Calculated properties

cesium calcium cadmium selenide Cs4CaCdSe4 (space group I222) by r2SCAN with spin-orbit coupling -> spin splitting at the top of the valence band with the r2SCAN meta-GGA 0.000 meV, Rashba spin-orbit coupling strength at the top of the valence band in r2SCAN 0.03 eV Å, r2SCAN spin splitting at the conduction band minimum 0.000 meV, Rashba parameter at the conduction band minimum (r2SCAN) 0.01 eV Å, valence-band-edge valley splitting calculated with r²SCAN 0.000 meV
sodium bismuth oxide Na3BiO4 (space group C2/c) by DFT-PBE -> mass per unit volume 5.23 g/cm3, atomisation energy per atom 3.65 eV atom⁻¹
copper tin telluride Cu2SnTe3 (space group Imm2) by hybrid DFT (HSE06) -> theoretical bandgap 0.10 eV
K5NiSi2O8 (space group Cc) by r2SCAN+U -> mass per unit volume 2.65 g/cm3, energy relative to competing phases 66 meV per atom
indium gallium telluride InGaTe2 (space group Cm) by DFT (r2SCAN) -> theoretical minimum direct energy gap 0.98 eV
NaK2BP2 (space group C2/m) by r2SCAN+rVV10 -> enthalpy of formation -0.53 eV atom⁻¹
calcium zinc arsenide CaZn2As2 (space group P-3m1) by HSEsol -> theoretical minimum direct energy gap 1.25 eV, mass per unit volume 5.21 g/cm3, energy relative to competing phases -100 meV per atom [observed: density 5.06 g/cm³ (CaAl2Si2 type, X-ray density, X-ray diffraction)]
Ba3NbN3 (space group P63/m) by DFT (r2SCAN) -> mass per unit volume 5.27 g/cm3, energy relative to competing phases 146 meV per atom, atomisation energy per atom 4.78 eV atom⁻¹
MnSr2SbO6 (space group I4/m) by DFT (r2SCAN) -> theoretical bandgap 0.42 eV
Be2CsH3Cl2 (space group P321) by r2SCAN+rVV10 -> theoretical minimum direct energy gap 4.92 eV
sodium palladium chromium fluoride NaPdCrF6 (space group R3) by r2SCAN+rVV10 (remark: the magnetic order is undecided) -> magnetic moment 0.11 μB per atom
rubidium copper tungsten sulfide RbCuWS4 (space group I-4) by DFT (r2SCAN) -> mass per unit volume 4.19 g/cm3, energy relative to competing phases -18 meV per atom, atomisation energy per atom 4.37 eV atom⁻¹